{"formula": "amorphous-phase InGaZnO4", "case": "Ga atom (bonded to 4 O; to 5 O without the defect; 2.84 Å from the defect) at interstitial H (charge +1; as a hydroxyl; nearest metals Zn at 2.2 Å, Zn at 2.4 Å, In at 2.5 Å, Ga at 2.7 Å and Ga at 2.8 Å)", "xc": "r²SCAN", "remark": "such values missed their lab check; a learned potential made the glass", "NQCC C_Q for Ga-71 [MHz]": 22.9, "electric field gradient asymmetry parameter": 0.77}